Calculations on AuSbSn2 (R-3m, No. 166) with PBEsol yield a frequency of the lowest Γ-point optical mode (negative values denote imaginary frequencies) of 72.48 cm^-1. With SOGGA11, we obtain for Ga substituting for Mg in karrooite (MgTi2O5) (Cmcm) (16.7% Ga) (remark: doubtful: the moment doesn't fit the electron count, so bands are partly filled on this k-mesh) a net magnetic moment of the simulation cell (spin only) of 0.550 μB and a largest on-site spin moment of 0.067 μB.